First-principles data

Calculations on the band of the Sn-O stretch of OH bonded to Sn (one mode per cell) at the reacting site after the step Sn-O-H* + HfCl4 → Sn-O-HfCl3* + HCl (earlier: SnCl4 binds at O-H and loses Cl as HCl, then H2O replaces the grafted group's Cl with OH, releasing HCl (three times)) on low-cristobalite SiO<sub>2</sub>(101) (single-silanol coverage: 4.9 nm⁻²) (cell area 1.6 nm²) with r2SCAN+rVV10 (remark: not checked against measurements; the product may have lower forms) yield an IR intensity per cell with the field normal to the surface of 2.3 km/mol.